Simulation summary

crystal, space group, system, theory, remark, result
Sc₃O(112̄0) surface, "P6₃22, #182", 13.9 Å film, SevenNet-0 (machine-learned potential), -, surface energy 0.83 J/m2
Sr2Ag2In, P4/mbm, "(101) surface, 9.4 Å film", LDA, doubtful: it includes the strain energy of another functional's geometry, surface energy 0.89 J/m2
AgTlGeF₆, "F4̄3m, #216", "neutral Ag-on-Tl antisite, 36-atom cell", GGA-PBEsol, -, calculated widest gap near the Fermi level 2.582 eV; calculated gap between filled and empty levels 2.582 eV
AgHg₂AlS₄(1 0 0) surface, "I4̄2m, #121", 5.8 Å film, HSE, -, mean distance to the nearest neighbour 2.304 Å; distance between the film's outermost nuclei 6.087 Å; shortest distance between two atoms 2.238 Å